DFT results

With rev-vdW-DF2//r2SCAN+rVV10, we obtain for the reaction Mo(C6H6)2 → C12H11Mo* + H* (by C-H scission, and then H2O leaves to the gas, taking the surface's OH with it) on a-MoO3 with 4.1 OH/nm² (Mo native oxide model) (1.46 nm² cell) (remark: not checked against measurements; a structure isn't fully relaxed; one patch of a glass that a learned potential made; other bonds change too; the path was followed in a higher electronic state) a reaction energy from the separated reactants to the adsorbed products, with the surface annealed of -1.29 eV and a desorption energy of the gaseous by-product of 0.85 eV.